Computed values

## clean copper (111) surface, reaction TaCl5 → TaCl4* + Cl*, in-plane cell area 0.88 nm²
r²SCAN+rVV10 results
Bader charge of the reacting Cu atom at the transition state: 0.13 e
Bader charge of the reacting Ta atom at the transition state: 2.12 e
Bader charge of the reacting Cl atom at the transition state: -0.58 e